Simulation summary

formula	case	functional	remark	quadrupole coupling C_Q of ¹⁷O [MHz]
amorphous In-Ga-Zn oxide (In:Ga:Zn = 2:3:1)	O atom (bonded to 3 In and 1 Ga; to 2 In and 1 Ga without the defect; 3.74 Å from the defect) at an O vacancy (charge 0; the missing O was bonded to 2 In, 1 Ga and 1 Zn; nearest metals Zn at 1.6 Å, Ga at 1.7 Å, In at 2.4 Å, In at 2.6 Å and In at 3.5 Å)	HSE06 on r2SCAN geometries	such values missed their lab check; a learned potential made the glass	4.08